{"formula": "AgPt2Sn", "sg": "Fm-3m, no. 225", "xc": "HSE06 hybrid DFT", "density of states within about 0.2 eV of the Fermi level [states/eV per atom]": 0.313, "mean Fermi velocity [10⁵ m/s]": 11.80}